Calculated properties

According to RPBE, V_Os-V_Al divacancy in AlOs in Pm-3m, no. 221 (remark: not checked against measurements; its lowest form is 2 × Os vacancy plus Os on Al's site; uses lower magnetic states in which it wasn't relaxed) has a pairing energy (energy released on pairing) for 2 × Os vacancy and Os on Al's site of 0.80 eV.